Computed values

Task: estimate the r²SCAN+rVV10 result for a neutral vacancy on the Se sublattice in ZrSSe (space group P63mc) (24-atom supercell, elemental reference states) (remark: doubtful: it includes the strain energy of another functional's geometry).
Answer: defect formation enthalpy ΔHf 3.71 eV

Q: What does r²SCAN+D3(BJ)-ATM give for a substitutional W impurity at the Sc site (3-fold site) in Sc3C2Sb (space group P63/mmc) (sublattice concentration 1/18) (remark: doubtful: the cells may differ in a second way, such as a distortion that only some of them made, so their differences needn't come from the stated change)?
A: The substitutional energy is -0.38 eV.

Task: estimate the DFT (r2SCAN) result for dhcp iron monohydride (space group P63/mmc).
Answer: density of electronic states g(E) within roughly 0.4 eV on either side of the Fermi level 0.430 states/eV per atom, spin polarization ratio near the Fermi energy -62.50 % and largest single-site spin moment (m_max) 2.622 Bohr magnetons

Task: estimate the DFT (r2SCAN) result for Ti2MnPd3Cd2 (space group Fmmm) (remark: doubtful).
Answer: computed band-gap energy 0.00 eV

Q: What does DFT (PBEsol) give for a substitutional Re impurity at the Ge site (site 2 of 2) in α-germanium nitride (sublattice concentration 1/12) (remark: doubtful: two programs disagree under PBEsol)?
A: The largest single-site spin moment (m_max) is 0.427 Bohr magnetons.

Task: estimate the r²SCAN+SOC result for the (10-10) surface of Sc3PtZn3Si2 (space group P-62m) (16.9 Å film) (remark: doubtful: it includes the strain energy of another functional's geometry).
Answer: surface formation energy 1.62 J m-2

Q: What does hybrid DFT (HSE06) give for MgAuP (space group P3m1)?
A: The density of electronic states g(E) within roughly 0.4 eV on either side of the Fermi level is 0.161 states/eV per atom.

Task: estimate the DFT (r2SCAN) result for RhNiP (space group P-62m).
Answer: lattice parameter along the a axis 5.922 angstrom, length of lattice vector c 3.506 angstrom, density 9.010 g/cm^3, nearest-neighbor distance averaged over all atoms 2.264 angstrom and minimum nearest-neighbour distance 2.228 angstrom